Calculations on a free-standing (112) film of 8 cation layers cut from tetragonal (P42/nmc) Hf0.5Zr0.5O2 (indexed on a 3.6 × 3.6 × 5.2 Å cell, Hf and Zr in alternate planes, with 1 × (O added as a peroxide) on each face per 37 Å² cell) with HSE06 on r²SCAN+rVV10 geometries (remark: not checked against measurements) yield a specific surface energy (mean of both faces, relative to the crystal and free O2 at 0 K) of 1.43 J m⁻², an energy with respect to the bulk monoclinic (P21/c) phase and isolated O$_{2}$ at 0 K of 532.4 meV per cation, a parent-crystal ΔE vs. bulk monoclinic (P21/c) of 124.8 meV per cation and an absolute vacuum-level difference between the two surfaces of 0.00 eV.
Calculations on an unsupported 8-cation-layer HfO$_{2}$ (110) slab cleaved from the monoclinic P21/c phase (H$_{2}$O adsorbed on both faces, 1 per 38 Å² on each) with r²SCAN+rVV10 (remark: this method missed its lab check) yield a specific surface energy (mean of both faces, relative to the crystal and free H2O at 0 K) of 1.00 J m⁻² and an average adsorption energy E$_{ads}$ per H$_{2}$O molecule, referenced to the clean slab (negative if favourable) of -2.130 eV.
With r²SCAN on r²SCAN+rVV10 geometries, we obtain for an unsupported 5-cation-layer ZrO$_{2}$ (111) slab cleaved from the monoclinic P21/c phase (4 O per face in a 49 Å² surface unit cell, each replaced with 2 F) (remark: not checked against measurements) a specific surface energy (mean of both faces, relative to the crystal and free HF and H2O at 0 K) of -0.97 J m⁻², an energy above the monoclinic bulk (space group P21/c), with HF and H$_{2}$O referenced to the free molecules at 0 K of -298.6 meV per cation, a reaction energy relative to the bare film per O replaced by 2 F, consuming HF and releasing H$_{2}$O (negative if favorable) of -1.780 eV and an absolute vacuum-level difference between the two surfaces of 0.00 eV.
With one-shot HSE06 on r²SCAN+rVV10 orbitals and geometries, we obtain for a freestanding anatase-phase (I41/amd) TiO$_{2}$ nanosheet with (001) faces and 3 cation layers (adsorbate-free) (remark: not checked against measurements) a specific surface energy (mean of both faces) of 1.08 J m⁻².